Computed values

1. monoclinic Pt2S2SnTe4 (space group C2/m): rVV10 density of states N(E) averaged over approximately EF ± 0.4 eV 0.329 states/eV per atom, G_VRH 25.30 GPa, Hill Young's modulus EH 64.27 GPa, Γ-point frequency of the computational cell's topmost phonon branch 249.5 cm-1, Poisson's ratio from the Hill-averaged bulk and shear moduli 0.270
2. monoclinic Hf2ReS4Se4Ta (space group C2/m): rVV10 density of states N(E) averaged over approximately EF ± 0.4 eV 0.515 states/eV per atom, G_VRH 26.68 GPa, Hill Young's modulus EH 65.70 GPa, Poisson's ratio from the Hill-averaged bulk and shear moduli 0.231
3. tetragonal CrMo2N2Ta (space group P4mm): LDA density of states N(E) averaged over approximately EF ± 0.4 eV 0.519 states/eV per atom, spin polarization P close to the Fermi level 22.96 %, highest spin magnetic moment among all atomic sites 2.022 Bohr magnetons
4. tetragonal FeMn4 (space group I4/m), at 12 GPa: LDA density of states N(E) averaged over approximately EF ± 0.4 eV 1.196 states/eV per atom, highest spin magnetic moment among all atomic sites 1.346 Bohr magnetons
5. hexagonal ordered SrAg4Zn0.5Hg0.5 (space group P-6m2): LDA density of states N(E) averaged over approximately EF ± 0.4 eV 0.373 states/eV per atom, excess enthalpy over a mechanical mixture of P-6m2 SrAg4Zn and P-6m2 SrAg4Hg 1.488 meV atom⁻¹
6. Sc4TiVPd6 (space group C2/m): r2SCAN (remark: doubtful) density of states N(E) averaged over approximately EF ± 0.4 eV 0.729 states/eV per atom, spin polarization P close to the Fermi level 4.54 %, highest spin magnetic moment among all atomic sites 2.688 Bohr magnetons
7. Au2TeS (space group Cmc21): LDA density of states N(E) averaged over approximately EF ± 0.4 eV 0.231 states/eV per atom
8. SrNbP2O8 (space group C2/m): HISS (remark: doubtful: a missing or small moment may come from starting with too little spin, or none) density of states N(E) averaged over approximately EF ± 0.4 eV 0.184 states/eV per atom
9. orthorhombic ScY2 (space group Cmcm): rev-vdW-DF2 density of states N(E) averaged over approximately EF ± 0.4 eV 1.700 states/eV per atom
10. SrIrGe3 (space group Fmm2): TPSS density of states N(E) averaged over approximately EF ± 0.4 eV 0.364 states/eV per atom
11. rhombohedral Pt3Se2Te4 (space group R3): rev-vdW-DF2 density of states N(E) averaged over approximately EF ± 0.4 eV 0.380 states/eV per atom, excess enthalpy over a mechanical mixture of P-3m1 PtSe2 and P-3m1 PtTe2 11.47 meV atom⁻¹, G_VRH 31.22 GPa, Hill Young's modulus EH 78.35 GPa, Γ-point frequency of the computational cell's topmost phonon branch 182.8 cm-1, Poisson's ratio from the Hill-averaged bulk and shear moduli 0.255
12. orthorhombic Au6Hg2Pt3Zn (space group Cmm2), (100) in-plane biaxial strain of +2%: r2SCAN density of states N(E) averaged over approximately EF ± 0.4 eV 0.305 states/eV per atom, E(ε) − E(0) 3.716 meV atom⁻¹, average in-plane stress (σxx + σyy)/2 (tensile > 0) 1.708 GPa